DFT results

According to HSE03, an In substitutional on Zn (site 1 of 2) in CdTe3Zn2 [P3m1] (substitution level 1/8) has a theoretical gap between filled and empty levels of 0.000 eV.
According to DFT-r2SCAN, Li3Sb [Immm] has a highest zone-centre vibration of the computed cell of 406.7 cm⁻¹.
According to DFT-PBEsol, the (010) surface of TaWO4 [Cmmm] (14.2 Å film) (remark: doubtful) has a density of states within about 0.2 eV of the Fermi level of 0.435 states/eV per atom.
According to DFT-PBEsol, the (11-20) surface of CdHgZnTe3 [P3m1] (9.0 Å film) has an electron affinity of 3.9 eV.
According to DFT (LDA), neutral antisite S on the Hg sublattice (site 2 of 2) in ordered Cd0.6Hg0.4S [R3m] (30-atom host supercell, chemical potentials taken from the elemental phases) (remark: doubtful: it includes the strain energy of another functional's geometry) has a defect formation energy of 2.0 eV.
At the DFT-PBEsol level, a P substitutional on C in 3C-CSi [F-43m] (with 6.25% phosphorus) (remark: doubtful) shows a net spin moment of the cell of 0.013 μB and a largest spin moment on one atom of 0.000 μB.
At the DFT-r2SCAN level, a neutral O vacancy (site 2 of 3) in Al2O3 [R3m] (35-atom cell) shows a mean outward shift of the defect site's first shell of neighbours of -0.102 Å and a largest shift of a host atom of 0.653 Å.
At the DFT-PBE level, neutral antisite Ru on the Se sublattice in RuSeTe [Pmn2_1] (24-atom simulation cell) shows a mean outward shift of the defect site's first shell of neighbours of -0.084 Å and a largest shift of a host atom of 0.114 Å.
According to r2SCAN+D3(BJ), a neutral Ta vacancy (8-fold site) in Ta2Se [P4/nmm] (24-atom cell) has a density of states within about 0.4 eV of the Fermi level of 0.439 states/eV per atom.
According to MACE-MPA-0 (machine-learned potential), the (11-20) surface of K4ZnPAs [R3m] (14.1 Å film) has a surface energy of 0.3 J/m².
At the PET-MAD-S 1.6 (machine-learned potential) level, the (11-20) surface of Hg2Zn2S3Se [P3m1] (8.2 Å film) shows a surface energy of 0.3 J/m².
At the DFT-r2SCAN level, the neutral N vacancy (site 1 of 6) in ordered Hf0.5Zr0.5N [Pm] (24-atom host supercell, chemical potentials taken from the elemental phases) (remark: doubtful) shows a defect formation energy of 3.5 eV.
According to DFT-PBEsol, a neutral native La interstitial in LaNb2O8Y [C2] (24-atom simulation cell) has a largest shift of a host atom of 0.400 Å.
According to DFT-r2SCAN, a sheet of ZrSnS2TeSe (remark: doubtful: it includes the strain energy of another functional's geometry) has an energy of formation of -0.9 eV per atom.
According to PET-MAD-S 1.6 (machine-learned potential), C3GeSi4 [P3m1] has a volume of 13 Å³ per atom.
At the DFT (LDA) level, the neutral Hf vacancy in HfIr2Si4Ti [Pm] (32-atom host supercell, chemical potentials taken from the elemental phases) (remark: doubtful: it includes the strain energy of another functional's geometry) shows a defect formation energy of 1.6 eV.